formula & space group & theory & calculated least direct gap [eV] \\
\hline
Ba$_4$Ga(CN$_2$)N$_3$ & P2$_1$/c & DFT (r2SCAN) & 1.91 \\